First-principles data

1. GaGe₃C₃N [Pm, no. 6]: LDA calculated band gap 2.09 eV